r²SCAN run on AgBa4CuO8 (Cmmm) finished: mean interatomic distance between silver and its 6 nearest neighbouring atoms = 2.079 Å
r²SCAN run on Ag2CrCs2Te4 (C2/m) finished: mean interatomic distance between silver and its 6 nearest neighbouring atoms = 2.839 Å